{"compound": "Tl2SnCd2Te4", "space_group": "C2/m", "method": "optB88-vdW", "remark": "doubtful: it includes the strain energy of another functional's geometry", "formation energy [eV/atom]": -0.3}
{"compound": "monoclinic KLaTi2O6", "space_group": "C2/m, monoclinic", "system": "ε_[010] = -2%, uniaxial", "method": "DFT (PBEsol)", "lowest optical phonon at the zone centre (negative if imaginary) [cm⁻¹]": 46.37, "mean electronic relative permittivity": 3.779, "long-wavelength refractive index (mean over directions)": 1.944}
{"compound": "thortveitite-type Sc2Ge2O7", "system": "biaxially strained by -0.75% in the (100) plane", "method": "r2SCAN meta-GGA", "lowest optical phonon at the zone centre (negative if imaginary) [cm⁻¹]": 23.11}
{"compound": "tetragonal HfZrTi2As2", "space_group": "I4mm, tetragonal", "system": "pressure: 5 GPa", "method": "r2SCAN meta-GGA", "lattice constant a [Å]": 3.721, "lattice constant c [Å]": 14.66, "density [g/cm³]": 8.428, "mean distance to the nearest neighbour [Å]": 2.675, "shortest distance from Hf to its first shell of neighbours [Å]": 2.729, "longest distance from Hf to its first shell of neighbours [Å]": 2.800}
{"compound": "cubic LiCa4Al3N6", "space_group": "Im-3m, cubic", "method": "SevenNet-0 (machine-learned potential)", "lowest optical phonon at the zone centre (negative if imaginary) [cm⁻¹]": -133.0}
{"compound": "tetragonal Ta3RhPt2", "space_group": "P4/mmm, tetragonal", "method": "PET-OMat-S (machine-learned potential)", "remark": "without LO-TO splitting", "highest zone-center phonon [cm-1]": 183}
{"compound": "rutile GeO2", "space_group": "P42/mnm", "system": "+1% uniaxial strain along [001]", "method": "PBEsol on HSE06 bands+SOC", "electron mobility at 300 K (mean over directions) [cm²/(V s)]": 460.6, "electron mobility at 300 K (along the stress) [cm²/(V s)]": 570.4, "electron mobility at 300 K (across the stress, on average) [cm²/(V s)]": 405.6}
{"compound": "Ti2SnN", "space_group": "R3m", "method": "r2SCAN meta-GGA", "resistivity at 300 K [μΩ cm]": 23}
{"compound": "monoclinic In2PAs", "space_group": "P2_1/m, monoclinic", "method": "PET-OMAD-S (machine-learned potential)", "remark": "without LO-TO splitting", "highest zone-center phonon [cm-1]": 347}
{"compound": "orthorhombic In3P2As", "space_group": "Pmn2_1, orthorhombic", "method": "GFN1-xTB (tight binding)", "elastic Debye temperature [K]": 230.2}
{"compound": "tetragonal Be2SSe", "space_group": "P-4m2, tetragonal", "system": "pressure: 3 GPa", "method": "PBEsol on HSE06 bands+SOC", "electron mobility at 300 K (mean over directions) [cm²/(V s)]": 783.2, "electron mobility at 300 K (in the basal plane) [cm²/(V s)]": 667.8, "electron mobility at 300 K (along c) [cm²/(V s)]": 1014, "hole mobility at 300 K (mean over directions) [cm²/(V s)]": 295.5, "hole mobility at 300 K (in the basal plane) [cm²/(V s)]": 313.3, "hole mobility at 300 K (along c) [cm²/(V s)]": 260.0}
{"compound": "trigonal Nb2W3Cr4", "space_group": "P-3m1, trigonal", "method": "DFT (PBEsol)", "remark": "without LO-TO splitting", "highest zone-center phonon [cm-1]": 293}
{"compound": "tetragonal Sc4P3Se", "space_group": "I4/mmm, tetragonal", "method": "optB86b-vdW", "formation energy [eV/atom]": -1.7}
{"compound": "tetragonal Ta8Si3C", "space_group": "P422, tetragonal", "method": "HSE06 hybrid DFT", "density of states within about 0.4 eV of the Fermi level [states/eV per atom]": 0.400}
{"compound": "triclinic Mg4Pt3AuAlGa", "space_group": "P1, triclinic", "method": "DFT (PBEsol)", "bulk modulus [GPa]": 105}
{"compound": "trigonal AlGeO3", "space_group": "P-31m, trigonal", "system": "pressure: 2.5 GPa", "method": "GW (G0W0 from r²SCAN)", "computed smallest direct gap [eV]": 6.448}